Computed values

* hafnium titanium tin sulfide Hf$_2$TiSnS$_8$ (space group P2/m, No. 10), 2D sheet, layer count 1: HSE ionization potential 6.9 eV
* potassium mercury arsenide KHgAs (space group P6$_3$/mmc, No. 194), (11$\bar{2}$0) facet, film thickness 6.8 Å: r²SCAN electron affinity 3.6 eV
* Pb$_2$Sn$_4$S$_3$Se$_3$ (space group Pm, No. 6), neutral lead vacancy (next to 5 S and 1 Se), periodic cell with 24 atoms: r2SCANh calculated widest gap near the Fermi level 0.685 eV, calculated gap between filled and empty levels 0.685 eV
* Ta$_3$NbC$_2$N$_2$ (space group I4/mmm, No. 139): r²SCAN formation energy -0.9 eV/atom
* rocksalt nickelous oxide(110), film thickness 7.3 Å: GGA-PBEsol (remark: doubtful) work function 4.6 eV [experiment: NiO (Fm-3m): work function = 4.87 eV (Richardson constant A = 9.1e-2 A/cm2/K2, thermionic emission)]
* Ge$_5$C (space group P$\bar{1}$, No. 2), neutral germanium vacancy (site 2 of 5), 24-atom supercell, Ge-rich conditions: GGA-PBE formation energy 2.3 eV
* Bi4I3Br (space group Cm), Pb substituting for Bi (site 3 of 4), 1 in 12: BLYP+D3 (remark: doubtful) net spin moment of the cell 0.499 μB, largest spin moment on one atom 0.186 μB
* InAl2Sb2As (space group P3m1), Si substituting for Sb (next to 4 Al), 1 in 8: GGA-PBEsol lattice constant a 4.305 Å, lattice constant c 10.57 Å, mean distance from the doped site to its 4 nearest neighbours 2.460 Å, change in volume per atom -2.078 %
* WMoGe$_2$Si$_2$(100) (space group Cmmm, No. 65), film thickness 7.0 Å: r²SCAN work function 4.3 eV
* WMoS$_2$Te$_2$ (space group P3m1, No. 156): HSE calculated widest gap near the Fermi level 0.950 eV, calculated gap between filled and empty levels 0.950 eV
* HgS (mercury(II) sulfide) (space group P6$_3$mc, No. 186), gallium incorporated on the mercury sublattice (site 2 of 3), 1 out of 18: PET-OMAD-S (machine-learned potential) substitution energy -1.1 eV
* lead tin selenide Pb$_5$SnSe$_6$ (space group P2/m, No. 10), aluminum incorporated on the lead sublattice (site 3 of 3), 1 out of 10: DFT-LDA substitution energy 0.2 eV
* Cs3K9Zn2Se8 (space group Cm): GGA-PBEsol electron effective mass 0.26 m_e
* GaAl$_5$PAs$_5$ (space group Pm, No. 6): GGA-PBE lattice constant a 6.976 Å, lattice constant b 4.029 Å, lattice constant c 9.864 Å
* CoPtGeSi (space group Pmc2$_1$, No. 26): r2SCAN+rVV10 (remark: doubtful: it includes the strain energy of another functional's geometry) formation energy -0.4 eV/atom
* barium tantalum niobium oxide Ba$_3$TaNbO$_8$ (space group R3m, No. 160): DFT-LDA (remark: doubtful: it includes the strain energy of another functional's geometry) energy of mixing from Ba3Nb2O8 and Ba3Ta2O8 in the R-3m structure 0.027 meV/atom
* Si5Ge7N16 (space group P1), neutral N vacancy (site 16 of 16), 28-atom cell: SCAN (remark: doubtful) net spin moment of the cell 0.333 μB, largest spin moment on one atom 0.093 μB
* quartz (silicon(IV) oxide) (space group P3$_2$21, No. 154), (0001) facet, film thickness 7.3 Å: PBE+D3(BJ) electron affinity 4.8 eV [experiment: SiO2 (amorphous): electron affinity = 0.9 eV (300 K, approximate)]
* MnBiSe2I (space group C2/m): SCAN largest spin moment on one atom 4.410 μB
* intermetallic W$_2$Mo$_5$ (space group C2/m, No. 12): GGA-PBE lowest optical phonon at the zone centre (negative if imaginary) 143.1 cm⁻¹
* cubic aluminium trifluoride: r²SCAN (remark: doubtful) hole mass (harmonic mean over directions) 2.226 m_e
* intermetallic Ni$_3$Bi$_4$ (space group C2/m, No. 12): r2SCAN+rVV10 density of states within about 0.2 eV of the Fermi level 0.436 states/eV per atom
* Ti2V2CN (space group C2/m), (100) surface, 10.2 Å film: GGA-PBEsol work function 3.6 eV
* MgCd2Se3 (space group P3m1), S substituting for Se (next to 4 Cd), 1 in 12: PBE0@PBE calculated widest gap near the Fermi level 2.527 eV, calculated gap between filled and empty levels 2.527 eV